Relaxed structures from a DFT study of the reaction Ta(CH3)3Cl2* → Ta(CH3)3Cl* + Cl* on Si-terminated TaSi2(10-12) precovered with 6.5 CH3 per nm²

They can include metastable forms and reference structures, such as a clean host or a free molecule. Learned potentials proposed many of the starting structures, and made any amorphous part.

A slab (C10H30Si60Ta27), relaxed in rev-vdW-DF2 with the first 45 atoms held:
127
Lattice="14.3049 0 0 -4.6427 10.6756 0 0 0 27.5" pbc="T T F"
Si 10.787 1.638 6
Si 6.519 2.264 6.038
Si -0.298 5.197 6
Si 9.74 5.822 6.038
Si 2.923 8.755 6
Si -1.344 9.381 6.038
Si 13.721 0.529 6.488
Si 2.636 4.087 6.488
Si 5.857 7.646 6.488
Ta 8.317 0.564 6.88
Si 4.068 1.101 6.86
Ta 11.538 4.123 6.88
Si 7.289 4.66 6.86
Ta 0.454 7.681 6.88
Si 10.509 8.218 6.86
Ta 0.257 3.004 7.31
Ta 3.478 6.563 7.31
Ta 6.698 10.121 7.31
Ta 1.67 0.107 7.74
Ta 4.891 3.665 7.74
Ta 8.112 7.224 7.74
Si 9.069 3.049 7.759
Si -2.015 6.607 7.759
Si 1.205 10.166 7.759
Si 12.182 1.921 8.132
Si 1.098 5.48 8.132
Si 4.319 9.038 8.132
Si 6.761 2.045 8.581
Si 2.493 2.671 8.62
Si 9.981 5.604 8.581
Si 5.714 6.229 8.62
Si -1.103 9.162 8.581
Si 8.935 9.788 8.62
Si 9.695 0.936 9.069
Si -1.389 4.494 9.069
Si 1.831 8.053 9.069
Si 0.042 1.508 9.442
Si 3.263 5.067 9.442
Si 6.483 8.625 9.442
Ta 4.291 0.971 9.461
Ta 7.512 4.53 9.461
Ta 10.733 8.088 9.461
Ta 10.536 3.411 9.891
Ta -0.548 6.97 9.891
Ta 2.672 10.528 9.891
Ta 11.956 0.504 10.32
Si 5.069 3.446 10.306
Ta 0.877 4.074 10.309
Si 8.244 7.022 10.312
Ta 4.093 7.639 10.275
Si -2.805 10.582 10.316
Si 8.176 2.305 10.668
Si 11.404 5.896 10.677
Si 0.315 9.448 10.664
Si 12.784 3.124 11.158
Si 5.952 6.039 11.238
Si 4.933 10.214 11.191
Si 2.713 2.484 11.271
Si 1.679 6.615 11.275
Si 9.135 9.593 11.309
Si 8.894 4.966 11.636
Si 5.68 1.385 11.804
Si -2.232 8.514 11.795
Ta 0.302 1.48 11.96
Ta 3.535 4.973 11.983
Ta 6.706 8.513 12.025
Si 10.329 1.896 12.137
Si 2.491 9.028 12.15
Si -0.742 5.518 12.165
Ta 6.591 3.805 12.343
Ta 9.753 7.325 12.336
Ta 3.355 0.233 12.365
Ta 7.975 0.931 12.811
Ta 11.128 4.443 12.758
Si 4.374 7.297 12.847
Ta 0.041 8.063 12.755
Si 12.317 0.654 12.901
Si 0.911 3.943 13.001
Si 4.206 2.799 13.193
Si 7.447 6.175 13.259
Si -3.642 9.976 13.264
Si -2.262 6.725 13.626
Si 8.91 3.267 13.656
Si 1.012 10.319 13.665
Si 13.039 2.87 13.807
Si 4.429 9.409 13.778
H 7.174 8.999 14.174
Si 2.436 5.332 14.298
C 7.315 10.109 14.328
H 0.348 6.661 14.403
H 3.077 0.732 14.466
H 1.838 7.777 14.468
C 3.396 1.812 14.636
C 1.371 6.839 14.821
H 2.452 2.309 14.911
H 6.458 10.474 14.907
H 8.015 1.099 14.953
H 8.198 10.143 14.98
C 8.607 2.06 15.147
C -3.805 9.608 15.149
H 9.841 8.767 15.412
H 4.058 1.749 15.509
C -1.945 6.837 15.529
H -2.799 9.376 15.525
H 9.53 1.737 15.65
C 1.087 10.456 15.591
C -0.965 2.536 15.679
C 4.542 9.044 15.671
H -4.155 10.512 15.671
H -1.375 5.941 15.82
H 5.953 0.799 15.94
H -0.024 1.996 15.861
H 7.959 2.603 15.852
H 3.979 4.082 15.899
H 1.219 6.939 15.908
H -1.387 7.725 15.859
H 5.406 8.392 15.871
C 3.149 4.792 15.977
H -2.913 6.812 16.05
H 3.637 8.502 15.985
H 1.89 9.802 15.96
H 0.138 10.126 16.043
H 12.507 1.955 16.106
H -0.922 3.498 16.215
H 4.627 9.954 16.285
H 3.538 5.708 16.453
H 2.374 4.378 16.642
